{"compound": "amorphous form of Ga2O3", "system": "Ga atom (neighbours O at 1.82, 1.85 and 1.87 Å; H at 1.54 Å; nearest metal Ga at 3.08 Å; 1.54 Å from the defect) at an O vacancy holding one H (charge +1; as H on metal; the missing O was bonded to 3 Ga; nearest metals Ga at 1.8 Å, Ga at 2.1 Å, Ga at 2.4 Å, Ga at 3.2 Å and Ga at 3.5 Å)", "method": "HSE06 ΔSCF on r²SCAN geometries", "remark": "not checked against measurements; a learned potential made the glass; without the cell's charged background, about 0.2 eV higher per unit of positive charge", "ΔEB(Ga 2p) with respect to the pristine-film Ga average [eV]": -0.02}
{"compound": "CF3* → CF2* + F* on Pt(111)", "method": "r²SCAN+rVV10//rev-vdW-DF2", "remark": "the same calculation in rev-vdW-DF2 missed its lab check", "transition-state energy relative to the adsorbed reactant [eV]": 0.80}
{"compound": "gas-phase reaction of RhCl(CO)2 with HBr giving the oxidative-addition product RhHBrCl(CO)2", "method": "CCSD(T)//ωB97X-D3(BJ)", "remark": "the same calculation in ωB97M-V missed its lab check on activation energies; its basis overbinds saddles with such heavy atoms, so the barrier is probably too low", "298 K activation enthalpy for the singlet channel measured from the separated-reactant asymptote [kJ mol⁻¹]": -38.9}
{"compound": "GaN(10-10), with one OH on each top Ga and one H on each top N, after adsorbing 2.0 HCl per nm²", "system": "0.99 nm² cell", "method": "rev-vdW-DF2//r²SCAN+rVV10", "modification-induced vacuum level shift, measured against the potential deep inside the slab [eV]": 0.39}
{"compound": "clean Ir(111)", "system": "ordered monolayer of the carboxylic acid C12H24O3 (R-COOH → RCOO* + ½ H2, R = 11-hydroxyundecyl), Γ = 4.49 molecules nm⁻², 2/cell", "method": "BEEF-vdW on rev-vdW-DF2 geometries", "remark": "this kind of calculation missed its lab check; such changes were mostly too negative", "work function shift ΔΦ on coating [eV]": -2.14}
{"compound": "N2H4 adsorbed on Ru(0001) precovered with 2.9 tmm per nm²", "system": "1.02 nm² cell, tmm: trimethylenemethane", "method": "rev-vdW-DF2", "d_min(N–Ru), adsorbate N to surface Ru [angstrom]": 2.16, "N–H bond length in the adsorbate [angstrom]": 1.03, "intra-adsorbate N–N bond length [angstrom]": 1.47}
{"compound": "B3 aluminum arsenide", "system": "O-O pair (O_As–O_As), charge +2, C2v symmetry, atom: the other of the defect's two O, with 3 Al as neighbours", "method": "r2SCAN", "remark": "further local modes may be missing", "largest principal self-force constant with all other atoms frozen [eV/Å²]": 11.4, "on-site force constant along the intermediate principal axis (all other atoms fixed) [eV/Å²]": 10.0, "on-site force constant along the softest direction (all other atoms fixed) [eV/Å²]": 6.14}
{"compound": "a-GaZnO (Ga:Zn = 2:1)", "system": "Ga atom (bonded to 4 O; 3.47 Å from the defect) at interstitial H (charge +1; as a hydroxyl; nearest metals Ga at 2.4 Å, Zn at 2.5 Å, Ga at 2.6 Å, Ga at 3.0 Å and Ga at 3.1 Å)", "method": "r2SCAN", "remark": "such values missed their lab check; a learned potential made the glass", "⁷¹Ga quadrupole coupling constant (C_Q) [MHz]": -15.6, "EFG asymmetry parameter η": 0.27}
{"compound": "amorphous phase of In-Ga-Zn-O with 1:1:2 cation stoichiometry", "system": "O atom (bonded to 1 In and 2 Ga; 2.63 Å from the defect) at interstitial H (charge -1; as H on metal; nearest metals Zn at 1.6 Å, In at 1.9 Å, Ga at 2.5 Å, Ga at 3.0 Å and Ga at 3.4 Å)", "method": "r2SCAN", "remark": "not checked against measurements; a learned potential made the glass; usually not the lowest form at this charge; includes a lasting rearrangement of the glass; without the cell's charged background, about 0.2 eV higher per unit of positive charge; with the core hole its sign may differ", "O 1s binding energy shift without final-state effects, relative to the O average in the defect-free film [eV]": 0.41, "change in the atom's initial-state O 1s binding energy on introducing the defect [eV]": 0.15}
{"compound": "amorphous In-Ga oxide (In:Ga = 1:1)", "system": "O atom (bonded to 3 Ga; 3.86 Å from the defect) at an O vacancy (charge 0; the missing O was bonded to 2 In and 2 Ga; nearest metals In at 2.0 Å, Ga at 2.0 Å, Ga at 2.4 Å, In at 2.9 Å and In at 3.4 Å)", "method": "r2SCAN", "remark": "such values missed their lab check; a learned potential made the glass", "nuclear quadrupole coupling constant C_Q of ¹⁷O [MHz]": 4.93, "EFG asymmetry parameter η": 0.20}
{"compound": "Zn4SeS3", "space_group": "P-43m", "system": "Bi on Zn's site, an ordered alloy, in the growth that favours it most, with chemical potentials relative to the elements of 0 eV for Bi and -0.99 eV for Zn", "method": "r²SCAN with HSE06 band edges + a polaron self-interaction correction", "remark": "not converged with the cell's size; not checked against measurements", "formation energy (charge 0, Fermi level at VBM) [eV]": 2.23}
{"compound": "monoclinic ZrO2", "space_group": "P21/c", "system": "Al on Zr's site next to La on Zr's site, charge -2, atom: Zr with 7 O at 2.07 to 2.33 Å, 3.3 Å from the defect", "method": "r2SCAN", "QTAIM atomic charge of Zr in the ground state [e]": 2.63, "change in Zr Bader charge relative to the perfect crystal [e]": -0.03}
{"compound": "short-circuited TiN(111)/Hf0.5Zr0.5O2(001)/TiN(111) capacitor with a polar Pca2_1 film and Ti-terminated electrodes", "system": "8 cation planes thick, ordered alloy, rock-salt TiN strained to fit the film, abrupt single-domain model, polarization counted from cubic fluorite, with 1/2 O removed for each outermost cation at its top interface, at the bottom electrode", "method": "PBEsol with a finer k-mesh on r²SCAN+rVV10 geometries", "remark": "the same calculation in r2SCAN+rVV10 missed its lab check; includes any change in the interface's bonding", "ferroelectric modulation of the electron barrier height (polarisation away from minus towards the electrode) [eV]": 0.50}
{"compound": "Si4O5N2 film on the Si(001) substrate", "system": "Si dangling bond (backed by three Si, a centre of the Pb family) with added OH (charge 0; 0.7 Å into the Si from the interface; nearest its centre are O at 0.5 Å, H at 1.0 Å and Si at 1.3 Å) in a stack", "method": "PBEsol on HSE06 geometries", "remark": "atoms' shifts narrowly missed their lab check; one small model of the interface", "initial-state O 1s binding energy shift due to the defect, for a single atom 3.1 Å from the defect centre [eV]": 0.08, "initial-state Si 2p binding energy shift due to the defect, for a single atom 3.2 Å from the defect centre [eV]": -0.02, "defect-induced Si 2p BE shift without final-state effects (one atom 3.3 Å from the defect center, lower signed value of the 2 site types there) [eV]": -0.02, "initial-state ΔBE(Si 2p) due to the defect (single atom, higher ΔBE of 2 site types 3.3 Å from defect center) [eV]": 0.14, "initial-state N 1s binding energy shift due to the defect, for a single atom 3.3 Å from the defect centre [eV]": 0.07, "initial-state Si 2p binding energy shift due to the defect, for a single atom 3.4 Å from the defect centre [eV]": 0.01}
{"compound": "clean InAs(001)-(2×4)β2", "system": "reaction Ga(CH3)3(g) → Ga(CH3)2* + CH3* (dissociative adsorption; Ga(CH3)2 goes to the As atom and CH3 to the In atom) at a threefold atom at the trench's edge and the dimer atom that it bears (bare In and bare As), slab model with a 2.96 nm² lateral cell", "method": "r²SCAN+rVV10", "length of the newly formed Ga-As bond in the product [angstrom]": 2.48, "length of the newly formed C-In bond in the product [angstrom]": 2.17}
{"compound": "gaseous Pt(CO)3(py)", "system": "name: tricarbonyl(pyridine)platinum", "method": "binary-encounter-Bethe (BEB) theory on G0W0 levels//ωB97X-D3(BJ)", "remark": "not checked against measurements", "total electron impact ionisation cross-section at 70 eV [Å²]": 29.5, "total electron impact ionisation cross-section at 100 eV [Å²]": 29.3, "total electron impact ionisation cross-section at 200 eV [Å²]": 23.9, "total electron impact ionisation cross-section at 500 eV [Å²]": 14.4, "total electron impact ionisation cross-section at 1000 eV [Å²]": 8.85}
{"compound": "cubic CoSi (cobalt monosilicide)", "space_group": "#198", "system": "(100)-oriented surface, B20 structure, 17.5 Å slab, relaxed in the 1×1 cell, cut between atomic planes 1.28 Å apart, with Co and Si outermost on both sides, for the Co atom 2.15 Å below the outermost atom", "method": "r2SCAN", "remark": "r2SCAN probably overstates the clean faces' magnetism", "out-of-plane displacement Δz from the bulk site (positive outward) [angstrom]": -0.01, "in-plane displacement from the bulk position [angstrom]": 0.03, "Bader charge [e]": -0.52, "d_min(Co-Si) [angstrom]": 2.285, "atomic moment μat [μ_B]": 0.48}
{"compound": "clean bixbyite In2O3(111) surface", "system": "Cl atom (in Cl3Si; bonded to Si; Cl-Si 2.01 Å; one of 2 alike) of reacted SiCl4 (split into Cl3Si (on O) and Cl (on In)), surface concentration Γ = 0.56 nm⁻²", "method": "HSE06 ΔSCF on r²SCAN+rVV10 geometries", "remark": "not checked against measurements; other products may be lower", "Cl 2p3/2 BE shift (reference: Cl attached to Si in SiCl4 vapor) [eV]": -1.01}
{"compound": "fluorinated monoclinic HfO2(-111), with 18.3 F per nm²", "system": "ligand transfer F* + CH3COOH → CH3COO* + HF, which hands CH3COO to a top Hf atom (originally bonded to 5 F and 3 O), 1.31 nm² cell", "method": "r²SCAN+rVV10", "remark": "this method missed its lab check on barriers; a lower path may exist; other bonds change too; the saddle may be that of another motion; the starting site has a lower form; the surface is metastable, as it has a lower form", "activation energy from the adsorbed state [eV]": 1.67, "energy of the TS referenced to the separated reactants [eV]": 0.17, "Ea,rev (from the adsorbed products) [eV]": 0.85}
{"compound": "reactant complex (RC) for the ligand-exchange reaction WH2(O)F2 + BH3 → WH3(O)F + BH2F in the gas phase", "system": "total electron spin 0", "method": "ωB97X-D3(BJ)", "entropy relative to the separated reactants at 298 K and 1 bar [J/(mol K)]": -158.1, "tungsten–boron interatomic distance for the additional bond joining the reactants [angstrom]": 2.24, "Mayer bond order (MBO) of the additional W–B bond linking the reactants": 0.50, "tungsten–hydrogen interatomic distance for the additional bond joining the reactants [angstrom]": 2.10, "Mayer bond order (MBO) of the additional W–H bond linking the reactants": 0.23, "hydrogen–boron interatomic distance for the additional bond joining the reactants [angstrom]": 1.25}
{"compound": "cubic MgO (magnesium oxide)", "space_group": "#225", "system": "Ga-vacancy pair (Ga_Mg–V_Mg), charge +2, spin 3/2, about C2v symmetry, nucleus: Mg with 6 O at 2.00 to 2.23 Å, 2.23 Å from the atom with the most spin, mean of 2 alike", "method": "PBEsol on HSE06 geometries", "²⁵Mg nuclear quadrupole coupling constant [MHz]": 2.57, "Voronoi atomic spin population ρ [electrons]": 0.005}
{"compound": "SiH3N(CH3)2 on Si-terminated tetragonal MoSi2(112) in the presence of preadsorbed chlorine (8.1 × 10¹⁴ atoms/cm²)", "system": "slab area 1.24 × 10⁻¹⁴ cm² per cell", "method": "optB88-vdW//rev-vdW-DF2", "remark": "the same calculation in rev-vdW-DF2 missed its lab check on clean surfaces; the surface itself rearranges; the layer has a lower arrangement that the search missed; may include a further rebuilding of the surface", "adsorption energy, with more negative values meaning stronger binding [eV]": -0.66}
{"compound": "Hf-doped layered hexagonal Al0.75Sc0.25N with charge-compensating cation vacancies (Hf on 6.25%, vacancies on 2.08% of cation sites), layers held flat", "system": "Al32Sc12Hf3N48 SQS supercell, one configuration, coherent with wurtzite (0001) at +2% biaxial strain", "method": "HSE06 on r²SCAN+rVV10 geometries", "remark": "not checked against measurements", "energy relative to the wz film [meV per formula unit]": 99.6}
{"compound": "polar orthorhombic (Pca21) Hf0.5Zr0.5O2", "system": "(101) film at -2% biaxial strain, one quasi-random Hf16Zr16O64 cell, lowest unconstrained path found for polarization reversal in 32 formula units", "method": "r²SCAN+rVV10", "remark": "not checked against measurements", "ferroelectric switching barrier [meV per formula unit]": 33.1}